Simulation summary

With r²SCAN, we obtain for Nb6FeAl (Pm-3) a nearest-neighbour spacing d(Nb–Nb) of 2.51 Å, a minimum niobium–iron bond distance d_min of 2.86 Å and a minimum niobium–aluminum bond distance d_min of 2.89 Å.
With r2SCAN+rVV10, we obtain for La4Bi2PTe (P2/m) a minimum lanthanum–phosphorus bond distance d_min of 3.09 Å, a minimum lanthanum–bismuth bond distance d_min of 3.21 Å and a minimum lanthanum–tellurium bond distance d_min of 3.23 Å.
With r2SCAN+U, we obtain for m = 5 monophosphate tungsten bronze (W5O11(PO4)2) (P21/c) a minimum phosphorus–oxygen bond distance d_min of 1.53 Å and a minimum tungsten–oxygen bond distance d_min of 1.82 Å.
Calculations on CuSeO4 (C2221) with r²SCAN yield a minimum selenium–oxygen bond distance d_min of 1.64 Å and a minimum copper–oxygen bond distance d_min of 1.93 Å.
With r²SCAN, we obtain for La2Rh3AuAs4 (P-4m2) a minimum rhodium–arsenic bond distance d_min of 2.44 Å, a minimum gold–arsenic bond distance d_min of 2.62 Å and a minimum lanthanum–arsenic bond distance d_min of 3.27 Å.
With r2SCAN+rVV10, we obtain for Ba6As2ON (P21/c) a minimum barium–nitrogen bond distance d_min of 2.70 Å, a minimum barium–oxygen bond distance d_min of 2.72 Å and a minimum barium–arsenic bond distance d_min of 3.30 Å.
With r2SCAN+rVV10, we obtain for NaScSn2Cl8 (P2/m) a minimum scandium–chlorine bond distance d_min of 2.46 Å, a minimum tin–chlorine bond distance d_min of 2.69 Å and a minimum sodium–chlorine bond distance d_min of 2.73 Å.
Calculations on VTe2 (C2/m) with r2SCAN+rVV10 yield a minimum vanadium–tellurium bond distance d_min of 2.67 Å.